Calculated properties

Compound  Space group  System  Method  Remark  Result
amorphous Ga-Zn-O with Ga:Zn = 1:1  -  H atom (of a hydroxyl; nearest O at 0.977 and 1.91 Å; its O has Ga at 1.85 Å (which has 4 O), Zn at 2.03 Å (4 O), Zn at 2.47 Å (3 O)) at interstitial H (charge -1; as a hydroxyl; nearest metals Ga at 2.5 Å, Ga at 2.5 Å, Zn at 2.5 Å, Zn at 2.6 Å and Zn at 2.8 Å)  LAK on r2SCAN geometries  such values missed their lab check, which had only other elements; a learned potential made the glass; metals trap two of the electrons, and in HSE06 such forms are almost never as stable as charge +1  ²H quadrupole coupling C_Q (eQV_zz/h) 0.247 MHz; EFG asymmetry parameter η 0.05
zinc telluride  F-43m  shear displacement of 1/2[1-10] across the (111) slip plane, on the shuffle plane, electron density ne = 10×10²⁰ /cm³ (free carriers)  r2SCAN  -  magnitude of the slip vector 4.324 Å
(100)-oriented orthorhombic Hf0.5Zr0.5O2 on amorphous Al2O3  -  Al atom (bonded to 6 O at 1.79 to 2.15 Å; 0.7 Å into the amorphous Al2O3 from the interface) in a stack  PBEsol ΔSCF on HSE06 geometries  atoms' shifts narrowly missed their lab check; one small model of the interface; the alloy is an ordered stand-in; the frozen core made Al's shifts 12% off in test molecules  Al 2p XPS peak shift towards higher binding energy from the average position inside the amorphous Al2O3 -0.60 eV; Al 2p BE shift due to initial-state effects, relative to the average BE inside the a-Al2O3 layer -0.34 eV; Al 2p final-state shift vs. the mean BE inside the a-Al2O3 layer -0.26 eV
(010)-oriented monoclinic HfO2 between two (001)-oriented TiN electrodes with O added at an areal density of 3.7 nm⁻²  -  Ti atom (bonded to 5 N at 2.00 to 2.12 Å and 1 O at 2.18 Å; bonded to the added O; 2.1 Å into the electrode from the electrode's outer plane) at O on N's site (4.2 Å into the electrode from the electrode's outer plane) in a stack  PBEsol ΔSCF on r2SCAN geometries  atoms' shifts narrowly missed their lab check; one small model of the interface  Ti 2p core-level shift (CLS) referenced to the same atom in the defect-free cell -0.02 eV; Ti 2p ΔBE, initial-state part (with defect minus without, same atom) 0.07 eV; final-state component of the Ti 2p CLS vs. the same atom in the defect-free cell -0.09 eV
gas-phase NCO⁺ formation via e⁻ + SiF(NCO) → SiF + NCO⁺ + 2e⁻  -  -  CCSD(T)//ωB97X-D3(BJ)  not checked against measurements  thermochemical onset at 0 K 16.61 eV
solution-phase reaction HF + SiH(OH)2(NHSiH3) → SiH3(NH2) + SiHF(OH)2 (solvent: water)  -  undissociated solutes at 1 mol L⁻¹ in pure water, no explicit solvent molecules  PBE0-D3(BJ)/SMD//B3LYP-D4  checked against only a few measurements; the continuum hydrates HF too weakly  ΔG of reaction (25 °C) -69.2 kJ mol⁻¹
amorphous InGaZnO4 (cooled at 3 K/ps)  -  In atom (bonded to 6 O at 2.12 to 2.27 Å), defect-free, quenched sample 3  r2SCAN  such values missed their lab check, which had only other elements; a learned potential made the glass  nuclear quadrupole interaction constant C_Q(¹¹⁵In) 120 MHz; EFG asymmetry parameter η 0.84
the gas-phase dissociative electron attachment e⁻ + Cu(allyl) → Cu⁻ + allyl  -  -  ωB97M-V//ωB97X-D3(BJ)  not checked against measurements  thermochemical onset at 0 K 0.70 eV
Ba,Ta-codoped polar orthorhombic ZrO2 (Pca2₁) with 3.12% Ba and 6.25% Ta on the cation sites  -  fully relaxed, single Zr29Ta2BaO64 SQS  r2SCAN+rVV10  not checked against measurements  a-axis lattice constant 5.286 Å; unit-cell edge b 5.077 Å; unit-cell parameter c 5.100 Å
beta-silicon nitride  -  complex formed by a nitrogen vacancy and a phosphorus-on-silicon substitution, charge -3, spin 1/2, on the N site with 3 Si at a mean 1.74 Å, about Cs symmetry, nucleus: Si with 3 N at 1.75 to 1.77 Å and 1 P at 2.16 Å, 2.16 Å from the atom with the most spin, mean of 2 alike  DD-PBE0 on HSE06 geometries  its atoms moved far from the named sites  local spin population from Voronoi analysis 0.045 electrons
otherwise H-covered Si(110)  -  band of the bend of GeH bonded to Ge and two Si (2 modes per cell) at the reacting site after the step SiH2Cl2(g) → SiHCl2* + H* (at two bonded surface atoms (bare Ge and bare Ge)), 1.3 nm² cell  r2SCAN+rVV10  the product may have lower forms  ω_harm (intensity-weighted mean) 582 1/cm; ω_harm (D in place of H) 416 1/cm
RuTi  Pm-3m  Mo migration by the vacancy mechanism, on Ru's site, paired with a vacancy of Ru  optB86b-vdW on r2SCAN geometries  not checked against measurements  solute–vacancy binding enthalpy at 0 K (positive when the pair is bound) -0.04 eV
otherwise hydrogen-covered (000-1) face of 4H-SiC with bilayer steps  -  reaction CH3* + H* → CH4(g) (recombinative desorption) at two neighbouring atoms of a step's edge (Si-CH3 and Si-H), surface cell area 2.62 nm²  r2SCAN+rVV10  -  Bader charge of the reacting H atom at the transition state 0.12 e; Bader charge of the reacting C atom at the transition state -0.41 e
oxygen vacancy near the a-HfO2/a-InGa3Zn2O8 interface  -  at a depth of 1.0 Å in amorphous HfO2 from interface 1  HSE06  one site in one model; one charge is only metastable; includes a wider rearrangement of the stack; a lower structure may be missing; this method missed its lab check  thermodynamic transition level ε(+2/+1) relative to the valence band maximum of amorphous InGa3Zn2O8 5.20 eV; thermodynamic transition level ε(+2/0) relative to the valence band maximum of amorphous InGa3Zn2O8 4.57 eV
gaseous Mn(MeCp)  -  name: (methylcyclopentadienyl)manganese  B2GP-PLYP-D3(BJ)//ωB97X-D3(BJ)  this method's mean absolute error is over its lab check's limit  adiabatic ionization energy (AIE) 6.64 eV
alpha-quartz SiO2(0001) bearing 9.7 geminal silanol groups per square nanometer  -  N atom (in C12H33N4Zr; bonded to 2 C and Zr; one of 3 alike) of reacted Zr(NEtMe)4 (turned into C12H33N4Zr (with H from the slab, on O)), 0.70 nm⁻² coverage  r2SCAN+rVV10  other products may be lower  minimum bond distance r_min(N–C) 1.45 Å; longest N–C bond 1.46 Å; length of the N–Zr bond 2.05 Å; z coordinate relative to the highest non-hydrogen atom of the slab without adsorbate 2.7 Å
reaction H2* → 2 H* on Ru(0001) precovered with 1.9 PhEt per nm²  -  1.59 nm² cell, PhEt: ethylbenzene  harmonic transition-state theory on optB88-vdW//rev-vdW-DF2  the same calculation in rev-vdW-DF2 missed its lab check on clean surfaces' barriers  log₁₀(k_−1/s⁻¹), reverse step, per site with θ = 1 for each reacting adsorbate, T = 300 °C 6.3; log10 of the probability of reaction per impinging gas molecule at 300 °C, provided the layer does not block it -0.1
Rb + Ag system (two neutral atoms in free space)  -  zero of energy at infinitely separated atoms, lowest electronic state obtained  scalar-relativistic MP2  not checked against measurements  interatomic potential at 1 Å 199.1 eV; interatomic potential at 1.1 Å 125.8 eV; interatomic potential at 1.2 Å 81.19 eV; interatomic potential at 1.3 Å 53.11 eV; interatomic potential at 1.4 Å 34.93 eV; interatomic potential at 1.5 Å 22.97 eV
the second intermediate in the aqueous cleavage of the Ge-Si bond of Ge(OSiH3)3-SiH3 (a cluster model of SiGe under its native oxide) by OH⁻  -  3 further explicit waters, etchant at 1 mol/L, associative path; at this point: with the bond broken and a new group on the center  ωB97M-V/SMD//B3LYP-D4  -  q_IAO(central Ge) 1.77 e; IAO atomic charge on the departing Si atom -0.24 e
Cu atom inserted into amorphous WO3  -  charge state q = +1, electron chemical potential at midgap, average over the cells' most stable sites  HSE06 on r2SCAN geometries  not checked against measurements; a learned potential made the glass; the glass settled further in some cells  incorporation energy relative to an isolated Cu atom -5.05 eV
otherwise Cl-covered Si(001)-2×1 with rebonded SB steps  -  reaction CH3* + H* → CH4(g) (recombinative desorption) at two neighbouring rebonded atoms at a step's foot (Ge-CH3 and Ge-H), 4.73 nm² cell  r2SCAN+rVV10  this method missed its lab check on barriers; a state with two lone dangling bonds may have a lower, spin-polarized form  activation energy Ea 2.42 eV; Ea,rev (from adsorbed products) 1.13 eV
the reaction SiIN(CH3)2* → N(CH3)2* + SiI* on Si-terminated tetragonal MoSi2(112)  -  -  optB88-vdW//rev-vdW-DF2  the same calculation in rev-vdW-DF2 missed its lab check  Ea from the adsorbed reactant 0.19 eV
amorphous Ga-Zn-O with Ga:Zn = 5:1  -  O atom (bonded to 2 Ga and 1 Zn at 1.84 to 1.96 Å), non-defective cell, melt-quench realization 2  r2SCAN with semicore states  such values missed their lab check; a learned potential made the glass  electric quadrupole coupling constant C_Q of the O-17 nucleus 5.01 MHz
N on O's site in amorphous In-Zn oxide (In:Zn = 2:1)  -  at an O site originally bonded to Zn at 1.96 Å, Zn at 2.04 Å, In at 2.13 Å, In at 2.20 Å  HISS  a learned potential made the glass; not checked against measurements, and a related check on crystals missed; a single hole may be bound too weakly; one site in one model  (+1/0) thermodynamic transition level below the conduction band edge 0.80 eV; (0/−1) thermodynamic transition level below the conduction band edge 1.12 eV; (+1/0) thermodynamic transition level above the valence band edge 2.03 eV; (0/−1) thermodynamic transition level above the valence band edge 1.72 eV
In4 Sr1  I4/mmm  at the r2SCAN equilibrium geometry  r2SCAN  -  ρ₀λ product along a (constant mean free path approximation) 22.6 ×10⁻¹⁶ Ω m²; ρλ along the c axis at constant λ 64.8 ×10⁻¹⁶ Ω m²; resistivity times electron mean free path (same λ for all states, from the directional mean of the conductivity) 28.9 ×10⁻¹⁶ Ω m²
reaction of adsorbed HfI2 with adsorbed H to form adsorbed HfI and HI on the Si-terminated (210) surface of HfSi (lattice constants b < c < a)  -  -  harmonic transition-state theory on r2SCAN+rVV10//rev-vdW-DF2  the same calculation in rev-vdW-DF2 missed its lab check on barriers; the saddle is only one stage's, and another may be higher; DFT didn't follow the whole path  common logarithm of the rate constant of the forward reaction in s⁻¹ per site, at 200 °C and unit coverages -18.4; common logarithm of the rate constant of the forward reaction in s⁻¹ per site, at 300 °C and unit coverages -12.9; common logarithm of the rate constant of the forward reaction in s⁻¹ per site, at 400 °C and unit coverages -9.0; log₁₀(k_−1/s⁻¹), reverse step, per site with θ = 1 for each reacting adsorbate, T = 300 °C 8.8
the gas-phase reaction CH3CH2NHCH3 → CH3NHCH2 + CH3  -  -  r2SCAN-D4//PBE0-D3(BJ)  -  ΔH_rxn at 298 K 308.1 kJ mol⁻¹
antipolar orthorhombic (Pbca) ZrO2 with Y on 6.25% of the cation sites, Sc on 6.25% of the cation sites and compensating vacancies on 3.12% of the O sites  -  stress-free, one quasi-random Zr28Y2Sc2O62 cell  r2SCAN  not checked against measurements  smallest pseudocubic lattice constant 5.084 Å; bpc (apc ≤ bpc ≤ cpc) 5.125 Å; longest pseudocubic lattice constant 5.253 Å
diffusion of the Si vacancy in bulk C54 TiSi2  -  -  RPBE  the same calculation in r2SCAN missed its lab check  migration energy barrier 0.41 eV
2H-tungsten disulfide  P6_3/mmc  gallium-on-tungsten substitution  r2SCAN+rVV10  a lower state may be missing; the spin is unsure  number of unpaired electrons (q = 0) 1; Ga site-projected magnetic moment inside the PAW augmentation sphere, defect charge 0 0.00 μ_B
a-In–Ga–Zn–O with cation ratio In:Ga:Zn = 5:1:3  -  In atom (bonded to 5 O; 3.09 Å from the defect) at interstitial H (charge +1; as a hydroxyl; nearest metals Zn at 2.4 Å, In at 2.6 Å, Ga at 2.6 Å, In at 2.8 Å and In at 3.1 Å)  r2SCAN  such values missed their lab check, which had only other elements; a learned potential made the glass  nuclear quadrupole interaction constant C_Q(¹¹⁵In) 217 MHz; EFG asymmetry parameter η 0.54
Mg + Nb system (two neutral atoms in free space)  -  lowest electronic state found, unrestricted calculation  scalar-relativistic Hartree-Fock  unlike r2SCAN's  net number of unpaired electrons at 0.25 Å 3; net number of unpaired electrons at 0.35 Å 3; net number of unpaired electrons at 0.4 Å 3; net number of unpaired electrons at 0.6 Å 3; net number of unpaired electrons at 0.7 Å 3; net number of unpaired electrons at 1 Å 5